Simulation summary

1. Li$_2$PdF$_5$ (Cmcm): HSE06 calculated bandgap energy 2.87 eV
2. PuS2Cl2 (C2/m): r2SCAN+rVV10 calculated bandgap energy 0.61 eV
3. Na$_5$H$_7$S$_4$O$_{18}$ (P-1): r²SCAN calculated bandgap energy 6.19 eV
4. K$_3$Ce$_3$CdS$_8$ (C2/m): r2SCAN+rVV10 calculated bandgap energy 0.00 eV
5. KSm(SO4)2·H2O (P21/c): r²SCAN (remark: 4f levels left out) calculated bandgap energy 6.38 eV
6. Sr$_2$La$_3$CoFe$_4$O$_{15}$ (R3m): HSE06 calculated bandgap energy 0.39 eV
7. Nd$_2$Ti$_3$O$_8$Cl$_2$ (Pbcn): HSE06 (remark: 4f levels left out) calculated bandgap energy 4.66 eV
8. MgCd$_4$S$_5$ (R3m): HSE06 calculated bandgap energy 2.39 eV
9. MnSc2Se2S2 (Cm): r²SCAN calculated bandgap energy 1.07 eV
10. C$_8$H$_5$LiO$_4$ (P2$_1$/c): HSE06 calculated bandgap energy 4.23 eV
11. Ag2BiCl6 (P42/mnm): HSE06 calculated bandgap energy 0.00 eV
12. Ba$_2$InIrO$_6$ (C2/m): HSE06 calculated bandgap energy 1.21 eV